Computed values

bare rutile SnO2(110), surface O atom (bonded to 2 Sn, and to Mo of the adsorbate; 0.2 Å above the adsorbate-free surface's top heavy atom) beside reacted MoF6 (split into F5Mo (on O and Sn) and F (on Sn)), coverage 0.78 per nm² by r2SCAN+rVV10 (remark: other products may be lower) => bond length O-Sn 2.33 Å, bond length O-Mo (to the adsorbate) 1.82 Å